Calculated properties

Within AFQMC on cohesion (against r2SCAN), CuAl3As2Se2 (space group P-4m2) is found to have an AFQMC correction to E_coh of 0.04 eV per atom.
Within AFQMC on cohesion (against r2SCAN), LiBe4N3 (space group P21) is found to have an AFQMC correction to E_coh of -0.13 eV per atom.
Within AFQMC on cohesion (against r2SCAN), BaCdPF (space group R-3m) is found to have an AFQMC correction to E_coh of -0.07 eV per atom.
B5O3N3 (space group Pmmn) was studied in AFQMC on cohesion (against r2SCAN), where its AFQMC correction to E_coh equals -0.08 eV per atom.
Within AFQMC on cohesion (against r2SCAN), ZnBeWMoN4 (space group R3m) is found to have an AFQMC correction to E_coh of 0.19 eV per atom.
ScAl(BO3)2 (space group R-3) was studied in AFQMC on cohesion (against r2SCAN), where its AFQMC correction to E_coh equals -0.04 eV per atom.
RaBiO3 (space group I4/m) was studied in AFQMC on cohesion (against r2SCAN), where its AFQMC correction to E_coh equals 0.02 eV per atom.
SrGa2As2O7 (space group R32) was studied in AFQMC on cohesion (against r2SCAN), where its AFQMC correction to E_coh equals 0.00 eV per atom.